DFT results

gaseous Cr(acnac)3, acnac: 4-methylamino-3-penten-2-onato
functional: PBE0-D3(BJ)
Cr-N internuclear separation (center-ligand): 2.052 Å
Cr-O internuclear separation (center-ligand): 1.951 Å
intrinsic atomic orbital partial charge on the central chromium: 1.42 e
central-atom Cr charge from Bader charge analysis: 1.86 e